* β-Si3N4(0001) surface terminated with 6.0 OH nm⁻² and 6.0 NH nm⁻², reaction O-H* + Ru(PhEt)(Et-chd) → O-Ru(PhEt)(Et-chd·H)* (Ru(PhEt)(Et-chd) = (1-ethyl-1,4-cyclohexadiene)(ethylbenzene)ruthenium), in-plane cell area 1.50 nm², pressure of the gas 10 Pa: transition-state theory on HSE06-D3(BJ)//r2SCAN+rVV10 (remark: r2SCAN+rVV10 missed its lab check on sticking probabilities; a lower path may exist; the slab has a lower form) Arrhenius activation energy referenced to the adsorbed state at 250 °C 1.12 eV, log10 of the rate constant from the adsorbed state in s⁻¹ at 250 °C 1.3, log10 of the backward rate constant (s⁻¹) at 250 °C 9.7, log10(forward TOF / s⁻¹) at 250 °C, without the back reaction -4.9